Simulation summary

Formula, System, Functional, Remark, Polar displacement at the film center normalized to the bulk value (along the bulk polar direction) [%], "Magnitude of the cation off-centring relative to the anions, parallel to the surface, at the centre of the film [Å]", "mid-film polar displacement δ_z (cations relative to anions, z toward the positive face) [Å]"
"free-standing ZrO2 slab (parent phase: polar orthorhombic Pca21, orientation: (001), cation layers: 6)", "polar axis c, with 1 × (NH2⁻ added on the positive face and H⁺ added on the negative face) per 27 Å² cell", r2SCAN+rVV10, not checked against measurements, 110, 0.010, 0.319
"free-standing HfO2 slab (parent phase: polar orthorhombic Pca21, orientation: (111), cation layers: 5)", "polar axis c, with 4 × (O replaced by NH) on each face per 45 Å² cell", r2SCAN+rVV10, not checked against measurements, 74, 0.213, 0.066